First-principles data

A (010) slab of monoclinic Ba₃Ag₄Sn₂ (space group C2/m) (7.2-Å-thick slab) was studied in DFT-LDA, where its work function equals 2.89 eV.
Within r²SCAN, a (100) slab of monoclinic Ca₂Pd₂Ge (space group C2/c) (9.4-Å-thick slab) is found to have a work function of 2.94 eV.
A (101̄0) slab of Y₂Pt₄InAl (approximately 8 Å thick) was studied in r²SCAN, where its work function equals 3.84 eV.
A (101̄0) slab of rhombohedral Sc₄RhPt₂Zn (space group R3̄m) (6.6-Å-thick slab) was studied in r²SCAN, where its work function equals 3.40 eV.
Within r²SCAN, a (101) slab of Nb₂Cu (approx. thickness 8 Å, Li instead of the outermost Cu) is found to have a work function of 3.24 eV.
A (100) film of PdAuAg (about 9 Å thick (on the ordered crystal's own axes), with Cd for the outermost Ag) was studied in r²SCAN, where its work function equals 4.65 eV.
Within r²SCAN, the (001) surface of LaCoGe2 (space group Cmcm) (6.3 Å film) is found to have a work function of 3.86 eV.
A (100) slab of AuCu₂In₄ (thickness t ≈ 11 Å (ordered-cell indices), Cd substitution at the outermost In sites) was studied in vdW-DF2, where its work function equals 4.43 eV.
Within r²SCAN, a (001) slab of orthorhombic Ti₂NbSi₆ (space group C222) (19.7-Å-thick slab) is found to have a work function of 3.79 eV.
Within HSE, a (10-11) film of AlP3 (about 10 Å thick, with Ge for the outermost Al) (remark: doubtful: this k-mesh is coarse for a metal) is found to have a work function of 4.47 eV.
A (10-10) film of Mn2AlO6 (about 8 Å thick (on the ordered crystal's own axes)) was studied in DFT-LDA, where its work function equals 6.24 eV.
Within r²SCAN, a (110) slab of cubic ScZrRuIr (space group F4̄3m) (4.5-Å-thick slab) is found to have a work function of 3.98 eV.
A (101̄1) slab of trigonal Ba₃Sr₂In₄ (space group P3̄m1) (9.2-Å-thick slab) was studied in r²SCAN, where its work function equals 2.71 eV.
A (001) slab of orthorhombic Ti₅Ru₆As (space group Immm) (6.4-Å-thick slab) was studied in BEEF-vdW, where its work function equals 4.77 eV.
A free-standing 2D crystal of TiS₂ was studied in rev-vdW-DF2 (remark: doubtful), where its work function equals 5.89 eV.
A (112̄0) slab of trigonal AlNbCN (space group P3m1) (4.8-Å-thick slab) was studied in GGA-PBEsol, where its work function equals 3.63 eV.